Computed values

CsNa2BS3 [Pmmn] by r²SCAN+rVV10 => mean Cs Bader volume 38.8 Å³, mean Na Bader volume 9.5 Å³, mean B Bader volume 4.5 Å³, mean S Bader volume 36.4 Å³
Pd8Si2Bi [C2/m, no. 12] by DFT-r2SCAN => mean Pd Bader volume 16.5 Å³, mean Si Bader volume 9.9 Å³, mean Bi Bader volume 21.0 Å³
PbTl2Rb2Br6 [C2/m, no. 12] by r²SCAN+rVV10 => mean Rb Bader volume 28.8 Å³, mean Tl Bader volume 33.6 Å³, mean Pb Bader volume 25.5 Å³, mean Br Bader volume 42.2 Å³
Pd12Y3La [P4/mmm, no. 123] by DFT-r2SCAN => mean La Bader volume 17.9 Å³, mean Y Bader volume 13.3 Å³, mean Pd Bader volume 18.5 Å³
Rh5Zn4Al [P4/mmm] by DFT-r2SCAN => mean Rh Bader volume 17.2 Å³, mean Zn Bader volume 10.4 Å³, mean Al Bader volume 5.0 Å³
Ta2Se8I [I422, no. 97] by r²SCAN+rVV10 => mean Ta Bader volume 13.0 Å³, mean Se Bader volume 27.7 Å³, mean I Bader volume 42.7 Å³
K2Hg3Ge2Te8 [C2] by r²SCAN+rVV10 => mean K Bader volume 22.5 Å³, mean Hg Bader volume 29.6 Å³, mean Ge Bader volume 19.6 Å³, mean Te Bader volume 44.6 Å³
Li4RhOsO6 [C2] by DFT-r2SCAN => mean Li Bader volume 2.9 Å³, mean Rh Bader volume 11.5 Å³, mean Os Bader volume 10.6 Å³, mean O Bader volume 12.4 Å³
Pt3Si [I4/mcm, no. 140] by DFT-r2SCAN => mean Pt Bader volume 16.8 Å³, mean Si Bader volume 8.4 Å³
C12H14N2O2S4 [P21/c, no. 14] by r²SCAN+rVV10 => mean C Bader volume 8.4 Å³, mean H Bader volume 6.8 Å³, mean O Bader volume 17.0 Å³, mean N Bader volume 10.1 Å³, mean S Bader volume 27.6 Å³
Pt2ZrCaAs2 [P63/mmc, no. 194] by DFT-r2SCAN => mean Ca Bader volume 13.6 Å³, mean Zr Bader volume 13.3 Å³, mean Pt Bader volume 23.4 Å³, mean As Bader volume 22.4 Å³
Ni2ZnTeO6 [Pnnm, no. 58] by r²SCAN+U => mean Zn Bader volume 10.6 Å³, mean Ni Bader volume 8.9 Å³, mean Te Bader volume 8.6 Å³, mean O Bader volume 12.0 Å³